Calculated properties

Formula	Symmetry	Theory	Remark	Highest zone-center phonon [cm-1]
ScAlBr6	Fm-3m, #225	PBEsol	without LO-TO splitting	286